| Crystal | System | Theory | Remark | Result |
|---|---|---|---|---|
| slab model of the tetragonal HfO2 (100) surface (P42/nmc, free-standing, 8 cation layers) | indexed on a 3.6 × 3.6 × 5.2 Å cell, with 2 H2O taken up on each face per 37 Å² cell | one-shot HSE06 on r2SCAN+rVV10 orbitals and geometries | this method missed its lab check; sensitive to the arrangement of H; the k-mesh can miss a band edge | ionisation energy (from the bulk band edge, mean of both faces) 6.19 eV |
| vacuum-separated ZrO2 (111) slab containing 5 cation layers and constructed from the monoclinic structure (space group P21/c) | with 4 × (O added as a peroxide) on each face per 49 Å² cell | r2SCAN+rVV10 | not checked against measurements; the k-mesh can miss a band edge | ionisation energy (mean of both faces) 7.23 eV; electron affinity (mean of both faces) 4.23 eV; calculated band gap (counting any surface states) 3.00 eV |
| a free-standing (001) film of 6 cation layers cut from polar orthorhombic (Pca21) Hf0.5Zr0.5O2 | polar axis c, Hf and Zr in alternate planes, 1×2 cell, with 2 × (OH⁻ added on the positive face and H⁺ added on the negative face), doped with 2 Gd for Hf and 1 O vacancy per 53 Å² cell, dopants in the outermost cation layer at the polarization's positive face | one-shot HSE06 on r2SCAN+rVV10 orbitals and geometries | not checked against measurements; includes a lasting rearrangement of the host; sensitive to the arrangement of H; the k-mesh can miss a band edge; 4f levels left out | ionisation energy (polarization's positive face) 7.26 eV; ionisation energy (polarization's negative face) 6.28 eV; electron affinity (polarization's positive face) 2.30 eV; electron affinity (polarization's negative face) 1.32 eV; calculated band gap (counting any surface states) 4.96 eV |
| freestanding ZnO thin film with (11-20) orientation and 10 cation layers derived from the wurtzite structure (P63mc) | with 1 H2O taken up on each face per 29 Å² cell | r2SCAN+rVV10 | the same calculation in HSE06 missed its lab check; sensitive to the arrangement of H; the k-mesh can miss a band edge | ionisation energy (from the bulk band edge, mean of both faces) 6.34 eV |
| unsupported ultrathin film of rutile-phase TiO2 (P42/mnm) consisting of 6 cation planes parallel to (100) | 2×2 cell, with 8 H2O taken up on each face per 54 Å² cell | one-shot HSE06 on r2SCAN+rVV10 orbitals and geometries | this method missed its lab check; some molecules are loosely bound and turn easily; sensitive to the arrangement of H; the k-mesh can miss a band edge | ionisation energy (from the bulk band edge, mean of both faces) 6.89 eV |
| free-standing Hf0.5Zr0.5O2 slab (parent phase: polar orthorhombic Pca21, orientation: (100), cation layers: 4) | polar axis c, Hf and Zr in alternate planes, with 2 H2O taken up on each face per 26 Å² cell | HSE06 on r2SCAN+rVV10 geometries | this method missed its lab check; sensitive to the arrangement of H; the k-mesh can miss a band edge | ionisation energy (from the bulk band edge, polarization's positive face) 6.81 eV; ionisation energy (from the bulk band edge, polarization's negative face) 7.11 eV |
| free-standing (11-20) film of 5 cation layers cut from hexagonal (P-3m1) La2O3 | indexed on a 3.9 × 3.9 × 6.1 Å cell, bare | HSE06 on r2SCAN+rVV10 geometries | not checked against measurements; the k-mesh can miss a band edge | ionisation energy (mean of both faces) 4.64 eV; electron affinity (mean of both faces) 0.87 eV; calculated band gap (counting any surface states) 3.77 eV |